DFT results

Nb2S3Se (R3m)
functional: LDA
remark: doubtful: it includes the strain energy of another functional's geometry
ΔEf: -1.2 eV per atom

ZrTiMo₄N₆ (zirconium titanium molybdenum nitride) (P3̄m1)
functional: PBEsol
ΔEf: -0.9 eV per atom

Mo₃ReSe₈ (molybdenum rhenium selenide) (Pmm2)
functional: LDA
remark: doubtful: it includes the strain energy of another functional's geometry
ΔEf: -0.6 eV per atom

ZrTiO₄ (zirconium titanium oxide) (P3̄m1)
functional: PBE+D3(BJ)
ΔEf: -3.0 eV per atom
observed: ZrTiO4 (Pbcn): formation enthalpy = -2024.1 kJ/mol, or -3.4964 eV/atom (298 K)

IrCo7 (Fmmm)
functional: PBEsol
ΔEf: 0.0 eV per atom

K₂AgAlCl₆ (potassium silver aluminum chloride) (Fm3̄m)
functional: r2SCAN
ΔEf: -1.7 eV per atom

Nb₂IrNiSi₂ (niobium iridium nickel silicide) (R3̄m)
functional: TPSS
remark: doubtful: it includes the strain energy of another functional's geometry
ΔEf: -0.1 eV per atom

C3 Ge3 Si5 Sn1 (P3m1)
functional: PBE
ΔEf: 0.4 eV per atom

CuGaCl₄ (copper gallium chloride) (P2/m)
functional: r2SCAN+D3(BJ)
ΔEf: -1.0 eV per atom

Cd2 S1 Te1 (P3m1)
functional: PET-OMat-S (machine-learned potential)
ΔEf: -0.5 eV per atom

Hf1 S2 Se2 Sn1, 2D sheet
functional: LDA
ΔEf: -0.9 eV per atom

Mn₂AuAl intermetallic (P4/mmm)
functional: LDA
ΔEf: 0.0 eV per atom

Al1 As2 In3 Sb2 (C2)
functional: rSCAN
remark: doubtful: it includes the strain energy of another functional's geometry
ΔEf: -0.3 eV per atom

Ag1 La1 O1 S1 (I4̄m2)
functional: SevenNet-0 (machine-learned potential)
ΔEf: -1.6 eV per atom

MnFe₂ intermetallic (P3̄m1)
functional: PBE
ΔEf: 0.1 eV per atom

Ba₂TiRuO₆ (barium titanium ruthenium oxide) (Fm3̄m)
functional: r2SCAN
ΔEf: -2.7 eV per atom

B2 Ga2 N3 P1 (P3m1)
functional: r2SCAN+D3(BJ)
ΔEf: -0.1 eV per atom

Pb₂TiNbO₆ (lead titanium niobium oxide) (Pmm2)
functional: WC
remark: doubtful: it includes the strain energy of another functional's geometry
ΔEf: -2.2 eV per atom

HfTi8 (Amm2)
functional: PET-MAD-S 1.6 (machine-learned potential)
ΔEf: 0.0 eV per atom

B5 N8 Sc3 (Pmm2)
functional: rev-vdW-DF2
ΔEf: -0.9 eV per atom

HfMo2VO8 (P-4m2)
functional: optB88-vdW
remark: doubtful: it includes the strain energy of another functional's geometry
ΔEf: -2.7 eV per atom

HfZr₂S₆ (hafnium zirconium sulfide) (Immm)
functional: LDA
ΔEf: -1.4 eV per atom

CoW intermetallic (Pmma)
functional: RPBE
ΔEf: 0.1 eV per atom

Ga4 N3 Sb1 (P3m1)
functional: PBEsol
ΔEf: -0.3 eV per atom